Computed values

SnSiO4 (P-421m), (100) surface, 8.9 Å film / DFT (PBE) / surface energy γ: 0.9 J m-2